Computed values

| Compound | System | Functional | Remark | Net Mo growth per cycle (100 °C) [atoms/nm²] | Net Mo growth per cycle (300 °C) [atoms/nm²] | Net Mo growth per cycle (400 °C) [atoms/nm²] |
|---|---|---|---|---|---|---|
| thermally activated ALD of molybdenum on Mo(110) with [MoH2(η5-C5H5)2] in the first half-cycle and H2 in the second | doses: 10 Pa for 2 s then 100 Pa for 10 s, with 5 s purges | a mean-field microkinetic model on optB88-vdW//rev-vdW-DF2 (worse than guessing on published processes) | this model missed its lab check; the model has no sink for the precursor's carbon, so any that stays limits growth; no growth of Mo, with solid C favoured; that may be false, as this functional puts deposition too far uphill | 0.00 | 0.00 | 0.00 |